formula  system  functional  remark  initial-state component of the In 3d binding-energy shift, referenced to the average peak position inside the pristine a-In2O3 [eV]  final-state relaxation component of the indium 3d photoemission shift from the average line inside the amorphous In2O3 before the defect is introduced [eV]
bilayer of a-HfO2 on top of a-In2O3  In atom (bonded to 4 O at 2.02 to 2.34 Å and 1 N at 2.17 Å; bonded to the added N; 2.2 Å into the amorphous In2O3 from the interface) at an O vacancy with 2 N in place of 2 O beside it (charge +3; spin moment 1 μB; 1.0 Å into the amorphous In2O3 from the interface) in a stack  PBEsol ΔSCF on HSE06 geometries  atoms' shifts narrowly missed their lab check; one small model of the interface; includes a wider rearrangement of the stack; an unsure alignment; atoms move off their sites; the defect has rebonded away from its first site  0.41  -0.32